Simulation summary

When B on Si's site next to a vacancy of Si in zinc-blende SiGe in F-43m (an ordered alloy, charge 0, spin 1/2, about Cs symmetry, nucleus: Ge with 4 Si at 2.40 to 2.41 Å, 4.0 Å from the atom with the most spin, mean of 2 alike) is calculated with HSE06 (remark: the isotropic part lacks core polarization), the isotropic hyperfine coupling A$_{iso}$ of the ⁷³Ge nucleus is -9.88 MHz and the uniaxial part (A∥ − A$_{iso}$)/2 of the Ge-73 hyperfine tensor is -2.15 MHz.